When a nearest-neighbor Hf_Si–Ge_Si pair in alpha-quartz SiO2 (charge -1, spin 1/2, about C1 symmetry, nucleus: O with 1 Si at 1.61 Å, 1 Ge at 1.96 Å and 1 Hf at 2.55 Å, 1.96 Å from the atom with the most spin) is calculated with HSE06 (remark: a lower, rearranged state exists), the principal ¹⁷O hyperfine value (smallest in size) is -107 MHz, the principal ¹⁷O hyperfine value (middle in size) is -108 MHz, the principal ¹⁷O hyperfine value (largest in size) is -180 MHz and the core-polarization part of the isotropic ¹⁷O hyperfine coupling is 18.5 MHz.

We ran HSE06 ΔSCF on r2SCAN+rVV10 geometries on a C atom (bonded to O and 2 C, and to O of the surface) of intact adsorbed acetylacetone (enol) on bare (111) surface of cubic bixbyite In2O3 (adsorbate coverage of 0.56 per nm²) (remark: at best metastable, as a reacted form is lower) and found that its core-level C 1s binding energy (from the vacuum level of the adsorbate-free surface, calibrated to one measured line) is 292.96 eV.

When substitutional Fe on the Si site at the Si core of a Lomer dislocation in C1 Si1 in F-43m (Burgers vector 1/2⟨110⟩, line along ⟨110⟩, glide plane (001), core structure: 5/7 ring, one defect per 12.3 Å of line) is calculated with HSE06 on r2SCAN geometries (remark: the same calculation in r2SCAN missed its lab check in Si; the crystal between the cell's cores is strongly sheared), the binding energy to the dislocation (positive if they attract, charge -1) is 1.10 eV, the binding energy to the dislocation (positive if they attract, charge +1) is 1.11 eV and the binding energy to the dislocation (positive if they attract, charge 0) is 1.22 eV.

When Ti solute in Mo3 Si1 in Pm-3n (element-rich limits at μi = μi(pure element) or where a vacancy formation energy reaches zero, other compounds neglected) is calculated with optB86b-vdW on r2SCAN geometries (remark: not checked against measurements), the equilibrium activation energy of diffusion as an interstitial, from its most stable site (Mo-rich) is 8.10 eV and the equilibrium activation energy of diffusion as an interstitial, from its most stable site (Si-rich) is 8.51 eV.

When the band of the antisymmetric C-H stretch of CH3 bonded to In and Mo (one mode per cell) at the reacting site after the step InMe3 → InMe2* + Me* on bare Mo(110) (1.1 nm² cell) is calculated with r2SCAN+rVV10 (remark: such values missed their lab check in r2SCAN+rVV10; the product may have lower forms), the harmonic wavenumber is 3103 cm-1, the anharmonic wavenumber (Morse estimate) is 2971 cm-1 and the harmonic wavenumber with D in place of H is 2300 cm-1.

We ran DD-PBE0 on HSE06 geometries on a nearest-neighbor Lu_Hf–La_Hf pair in monoclinic HfO2 (charge -1, spin 1/2, about C1 symmetry, nucleus: Hf with 7 O at 2.04 to 2.22 Å, 3.03 Å from the atom with the most spin) (remark: this charge is never the stable one) and found that its net spin on the atom (in its Voronoi cell) is -0.005 electrons.

We ran TASK on V_O with NH added near the interface of m-HfO2(001) on a-SiO2 (6.2 Å deep in a-SiO2, measured from interface 1) (remark: one site in one model; shallow levels aren't counted) and found that its stable charge with the Fermi level at the VBM of monoclinic HfO2 is 1 e and its stable charge with the Fermi level at the CBM of monoclinic HfO2 is 0.00 e.

We ran ωB97M-V//r2SCAN+rVV10 on the ligand transfer F* + Hhfac → hfac* + HF, which hands hfac to a top Al atom (originally bonded to 5 F) on α-AlF3 (11-20) surface (periodic surface cell, 1.39 nm² in area) (remark: not checked against measurements; includes a rearrangement after desorption) and found that its desorption energy of the gaseous product is -0.46 eV.